Calculated properties

| formula | space group | method | computed onset above band gap [eV] | onset of direct absorption at 10 per μm [eV] | direct absorption at 589 nm [per μm] | efficiency of an ideal solar cell 0.5 μm thick by direct absorption [%] |
|---|---|---|---|---|---|---|
| GeB3 | Imma | r²SCAN shifted to the HSE06 gap | 0.35 | 2.99 | 0.00 | 8.6 |
| Mn7(PO4)6 | P-1 | r²SCAN+U shifted to the HSE06 gap | 0.24 | 2.92 | 2.5 | 18.6 |
| GaWMoO6 | Pc | r²SCAN+U shifted to the HSE06 gap | 0.10 | 2.48 | 0.45 | 24.6 |
| Ca2BiMnO6 | C2/m | r²SCAN+U shifted to the HSE06 gap | 0.75 | 2.84 | 0.26 | 11.9 |
| La2OBr3 | C2/m | r²SCAN+rVV10 shifted to the HSE06 gap | 0.06 | 1.60 | 21 | 29.7 |
| Cu2Mn2O7 | C2/c | r²SCAN+U shifted to the HSE06 gap | 0.07 | 2.94 | 0.00 | 10.9 |
| Na3BaSr2Bi3 | Amm2 | r²SCAN shifted to the HSE06 gap + SOC | 0.22 | 1.56 | 28 | 11.1 |
| Ba2LaNpS6 | P21/c | r²SCAN+rVV10 shifted to the HSE06 gap | 0.09 | 2.49 | 2.9 | 21.4 |
| In2AlSb3 | I-4m2 | r²SCAN+rVV10 shifted to the HSE06 gap | 0.13 | 1.99 | 17 | 27.4 |
| As4S4 | C2/c | r²SCAN+rVV10 shifted to the HSE06 gap | 0.23 | 2.98 | 0.00 | 9.8 |
| Ag2MgGeSe4 | I-4 | r²SCAN+rVV10 shifted to the HSE06 gap | 0.14 | 2.50 | 4.7 | 27.1 |
| Ba2As2S5 | Pca21 | r²SCAN+rVV10 shifted to the HSE06 gap | 0.03 | 2.40 | 2.1 | 21.3 |
| Tl2HfSe3 | P21/m | r²SCAN+rVV10 shifted to the HSE06 gap | 0.61 | 2.27 | 3.6 | 18.4 |
| PuNbO6 | R-3 | r²SCAN shifted to the HSE06 gap | 0.16 | 2.64 | 0.00 | 12.7 |
| Ba2Sr2Bi2O | I4/mmm | r²SCAN shifted to the HSE06 gap + SOC | 0.06 | 1.91 | 15 | 10.7 |
| La2SeSF2 | P4mm | r²SCAN shifted to the HSE06 gap | 0.61 | 3.87 | 0.00 | 8.3 |
| Ag2SnTe2Se | Cmc21 | r²SCAN+rVV10 shifted to the HSE06 gap | 0.07 | 1.27 | 21 | 15.8 |
| Rb2K2HgBi2 | R-3m | r²SCAN shifted to the HSE06 gap + SOC | 0.53 | 1.60 | 12 | 13.9 |
| CdAt2 | R-3m | r²SCAN shifted to the HSE06 gap + SOC | 0.26 | 2.68 | 4.9 | 24.2 |
| BaSrMgAs2 | Cmc21 | r²SCAN+rVV10 shifted to the HSE06 gap | 0.15 | 2.32 | 4.5 | 24.8 |
| ZrSeS | P3m1 | r²SCAN+rVV10 shifted to the HSE06 gap | 0.73 | 2.16 | 6.1 | 12.4 |
| Ba3Sr2Si2N6 | C2/c | r²SCAN shifted to the HSE06 gap | 0.60 | 3.32 | 0.00 | 5.8 |
| La2Se2S | Cmc21 | r²SCAN+rVV10 shifted to the HSE06 gap | 0.81 | 2.93 | 0.37 | 11.1 |
| Cs2AcNpSe4 | P2/m | r²SCAN+rVV10 shifted to the HSE06 gap | 0.10 | 3.98 | 1.6 | 21.7 |
| ε-Ag2V4O11 | - | r²SCAN shifted to the HSE06 gap | 0.22 | 3.26 | 0.00 | 14.6 |
| KCaCo2Cl8 | P-1 | r²SCAN+U+rVV10 shifted to the HSE06 gap | 0.04 | 0.47 | 5.0 | 7.9 |
| inverse perovskite Sr3GeO | Pnma | r²SCAN+rVV10 shifted to the HSE06 gap | 0.05 | 1.37 | 26 | 23.2 |
| Mg2PaPuO8 | Cmmm | r²SCAN shifted to the HSE06 gap | 0.25 | 3.26 | 0.00 | 10.8 |
| RbLiTiS3 | C2/c | r²SCAN shifted to the HSE06 gap | 0.00 | 2.58 | 0.00 | 19.6 |
| CsInVBr6 | P312 | r²SCAN+U+rVV10 shifted to the HSE06 gap | 0.20 | 2.91 | 0.00 | 4.6 |
| CeBiO2Cl2 | P4mm | r²SCAN+U shifted to the HSE06 gap | 2.47 | 5.49 | 0.00 | 2.3 |
| CuGa3As2Te2 | P-4m2 | r²SCAN+rVV10 shifted to the HSE06 gap | 0.08 | 1.98 | 12 | 27.6 |